First-principles data

[r2SCAN+rVV10] chalcopyrite GeSb2Zn, (114) slab: E_surf = 0.7 J m⁻²